First-principles data

amorphous indium gallium zinc oxide with an atomic ratio of In:Ga:Zn = 2:3:1, O atom (neighbours Ga at 1.90 Å (which has 4 O), In at 2.11 Å (5 O), In at 2.25 Å (5 O), In at 2.29 Å (4 O); 2.61 Å from the defect) at an O vacancy with one H 3.4 Å away (charge 0; as H on metal; the missing O was bonded to 2 In and 2 Ga; the metals nearest to the vacant site are In at 2.2 Å, In at 2.3 Å, Zn at 2.4 Å, In at 2.7 Å and Ga at 3.2 Å) by HSE06 on r2SCAN geometries (remark: not checked against measurements; a learned potential made the glass; this form is never the stable one in HSE06) → ¹⁷O isotropic hfcc -186 MHz, ¹⁷O hyperfine principal value (smallest in magnitude) -173 MHz, principal ¹⁷O HFCC (middle in magnitude) -177 MHz, ¹⁷O hyperfine coupling Azz (largest-magnitude principal value) -209 MHz